DFT-PBEsol predicts that Mn substituting for Pt (site 2 of 2) in CoPt3Ni4 (P4/mmm) (8.33% Mn) has a D(E) averaged from about 0.4 eV below to about 0.4 eV above E_F of 1.346 states/eV per atom, an electron spin polarization in an energy window around E_F of -39.85 %, a net spin magnetisation per cell of 24.06 μ_B and a highest spin magnetic moment among all atomic sites of 3.541 μ_B.